formula & symmetry & measured & functional & remark & result \\
\hline
monoclinic La$_{4}$Bi$_{2}$AsN$_{2}$ & C2/m & - & r2SCAN+rVV10 & - & number of electrons in occupied 6p states per Bi atom 3.5; Bi 6p-band center vs. E$_{F}$ (occupied states) -1.67 eV; number of electrons in occupied 4s states per As atom 1.5; As 4s-band center vs. E$_{F}$ (occupied states) -9.33 eV; number of electrons in occupied 4p states per As atom 3.8; As 4p-band center vs. E$_{F}$ (occupied states) -1.34 eV \\
orthorhombic TaFeGe & Pnma & - & DFT-r2SCAN & - & C$_{11}$ 291 GPa; C$_{12}$ 178 GPa; C$_{13}$ 105 GPa; C$_{22}$ 257 GPa; C$_{23}$ 136 GPa; C$_{33}$ 283 GPa \\
monoclinic CsMnS$_{2}$ & C2/c & - & r2SCAN+rVV10 & - & average electron effective mass 1.20 m_0 \\
monoclinic Ho$_{5}$O$_{4}$(TeO$_{3}$)$_{2}$Cl$_{3}$ & C2/m & - & r2SCAN shifted to the HSE06 gap & 4f levels left out & optical absorption edge at 1 μm⁻¹ (direct transitions only) 4.91 eV; theoretical E$_{onset}$ − E$_{g}$ 0.00 eV; optical absorption edge at 10 μm⁻¹ (direct transitions only) 5.39 eV; absorption coefficient at 589 nm from direct transitions 0.00 per μm; limiting efficiency of a 0.5-micrometre-thick solar cell based on the direct absorption spectrum 0.0 % \\
orthorhombic BaTa$_{2}$O$_{6}$ & Pbam & BaTa2O6 (orthorhombic): band gap = 4.1 eV & DFT-HSE06 & - & theoretical VBM–CBM gap 4.47 eV \\
Hf3Ru2Ag & P4/mmm & - & DFT-r2SCAN & - & λ$_{dip}$ (reflectance) 410 nm; R at the reflectance dip 40 % \\
huntite-type YSc$_{3}$(BO$_{3}$)$_{4}$ & - & - & r2SCAN shifted to the HSE06 gap & - & zero-frequency electronic refractive index 1.78; optical dielectric constant 3.18; optical constant n at 589 nm 1.81; long-wavelength birefringence 0.057; Δn(589 nm) 0.060; Abbe number V$_{d}$ 55 \\
PbCd4O5 & I4/m & - & r2SCAN+SOC & - & valence-band spin splitting 0.00 meV; VB spin-splitting coefficient α 0.00 eV Å; spin splitting of the conduction band 0.00 meV; conduction-band spin-splitting coefficient α 0.00 eV Å \\
FrPdF5 & Imma & - & DFT-r2SCAN & - & formation enthalpy -1.93 eV atom⁻¹ \\
monoclinic AgCuSb$_{2}$Se$_{4}$ & C2 & - & r2SCAN+rVV10 & - & K/G 2.59; longitudinal sound velocity 2.99 km/s; transverse sound velocity 1.51 km/s; v$_{m}$ 1.69 km/s; θ$_{Debye}$ 174 K; theoretical minimum κ$_{L}$ 0.40 W/m-K \\
tetragonal Ca$_{2}$Pt$_{5}$Si$_{2}$ & P4/mmm & - & DFT-r2SCAN & - & Bader partial charge averaged over Ca sites 1.41 e; Bader partial charge averaged over Pt sites -0.97 e; Bader partial charge averaged over Si sites 1.03 e \\
C8H26O4Pt2 & P-1 & - & r2SCAN+rVV10 & - & number of electrons in occupied 5d states per Pt atom 8.1; platinum 5d band centre (filled states only, valence band top at zero) -2.27 eV; number of electrons in occupied 1s states per H atom 0.7; hydrogen 1s band centre (filled states only, valence band top at zero) -5.17 eV; number of electrons in occupied 2p states per C atom 3.3; carbon 2p band centre (filled states only, valence band top at zero) -4.37 eV \\